crystal	method	remark	result
Ru(11-20)/monolayer WSi2N4	r2SCAN+rVV10 with HSE06 band edges	this method failed a lab check: a barrier's change between two contacts, against spectra	n-type Schottky barrier height 0.615 eV; p-type Schottky barrier height 2.079 eV
AlInAs2(100) [P-4m2] [zincblende (110)] with a MnBi(10-10) [P63/mmc] overlayer	r2SCAN+rVV10	this method failed a lab check: work of separation	interfacial work of separation 1.20 J/m^2
ScAl3N4(010) [Cm] [wurtzite (11-20)]/HfSe3(10-1) [P21/m] heterostructure	r2SCAN+rVV10 with HSE06 band edges	-	barrier height for holes going from ScAl3N4 to HfSe3 -1.93 eV; barrier height for electrons going from HfSe3 to ScAl3N4 2.28 eV
Al2O3 covered by crystalline Zr3Ag	r2SCAN with HSE06 band edges	a learned potential made the glass; doubtful	p-type Schottky barrier height 4.786 eV